Computed values

Sn₂P₂Se₆ (tin selenohypodiphosphate) (space group Pc, monoclinic) by r2SCAN+rVV10, an upper bound => potential well depth ΔE of the polar state 2.3 meV per atom, polarisation switching energy barrier Eb 7.4 meV per atom
γ-aluminum oxyhydroxide (space group Cmc2₁, orthorhombic) by r2SCAN+rVV10 => potential well depth ΔE of the polar state 34.2 meV per atom, polarisation switching energy barrier Eb 34.2 meV per atom